DFT results

| Formula | Space group | System | Functional | Result |
|---|---|---|---|---|
| NiIn2 | Fddd | (0 1 0) facet, 11.7 Å thick layer | DFT-HSE06 | electronic DOS in a window of about ±0.2 eV centered on the Fermi energy 0.344 states/eV per atom |
| Hf5In | P4/mmm | Zr substituting for Hf (site 3 of 3), 1 in 20 | DFT-r2SCAN | electronic DOS in a window of about ±0.4 eV centered on the Fermi energy 0.997 states/eV per atom |